Computed values

Crystal  Space group  Case  Method  Work function [eV]
ZrTiCoPd(110) surface  P4mm, no. 99  6.3 Å slab  DFT (PBEsol)  3.96
Ta₅Pd(110) surface  P4/mmm, no. 123  4.6 Å slab  r2SCAN meta-GGA  4.63
In3B2PAs4  Imm2  (100) surface, 7.6 Å film  mBEEF  4.62
MgZrSb₂(101̄0) surface  P3̄m1, no. 164  10.6 Å slab  MS-B86bl  4.57
Ba₂RhNi(112̄0) surface  R3m, no. 160  4.2 Å slab  r2SCAN+rVV10  2.37
V4MoIr5  P4/mmm  (110) surface, 5.8 Å film  r2SCAN meta-GGA  4.87
La₃Pt₂NiZnSn₂(010) surface  Amm2, no. 38  19.4 Å slab  HSEsol  2.64
LaNi2Ga  P63/mmc  (10-10) surface, 7.2 Å film  HSEsol  3.31